{"compound": "tetragonal Cr2ReO6", "space_group": "P42/mnm", "method": "HSE06 fit to orders, Monte Carlo", "Curie temperature by the fit to orders in HSE06 [K]": 81}
{"compound": "MnGeO4", "space_group": "Pmma", "system": "transition: Curie", "method": "HSE06 fit to orders, Monte Carlo", "remark": "from a model that lacks a coupling along its rows", "Curie temperature by the fit to orders in HSE06 [K]": 22}
{"compound": "tetragonal Cr2UO6", "space_group": "P42/mnm", "system": "couplings: orders-hse06, transition: Curie, tesla: 5", "method": "HSE06 fit to orders, Monte Carlo", "Curie temperature by the fit to orders in HSE06 [K]": 27}
{"compound": "rhombohedral CrMoF6", "space_group": "R-3", "system": "transition: Curie", "method": "HSE06 fit to orders, Monte Carlo", "Curie temperature by the fit to orders in HSE06 [K]": 35}
{"compound": "VOF", "space_group": "Pmn21", "system": "couplings: orders-hse06, transition: Curie, tesla: 5", "method": "HSE06 fit to orders, Monte Carlo", "Curie temperature by the fit to orders in HSE06 [K]": 157}
{"compound": "cubic CaNiO2", "space_group": "Fd-3m", "system": "couplings: orders-hse06, transition: Curie, tesla: 5", "method": "HSE06 fit to orders, Monte Carlo", "Curie temperature by the fit to orders in HSE06 [K]": 28}
{"compound": "hexagonal Cd3CoCr8S16", "space_group": "P63mc", "system": "transition: Curie", "method": "HSE06 fit to orders, Monte Carlo", "Curie temperature by the fit to orders in HSE06 [K]": 224}
{"compound": "cubic NaCuO2", "space_group": "Fd-3m", "system": "transition: Curie", "method": "HSE06 fit to orders, Monte Carlo", "Curie temperature by the fit to orders in HSE06 [K]": 316}